Simulation summary

fluorinated m-HfO$_2$($\bar{1}$11) at a coverage of 18.3 F atoms nm⁻², surface F atom (bonded to Hf, and to Al of the adsorbate; 0.1 Å above the adsorbate-free surface's top heavy atom) beside intact adsorbed AlEt3, areal coverage of 0.76 per square nanometer by r2SCAN+rVV10 (remark: the surface is metastable, as it has a lower form; partly dissociated, with a bond stretched by over 18%; a bond of the surface opens) → r(F-Hf) 2.09 Å, bond length between surface F and adsorbate Al 1.83 Å